Computed values

Within PBE+D3, monoclinic Sn3Ge8C (space group Pm, #6) is found to have a cell volume per atom of 24 A^3/atom.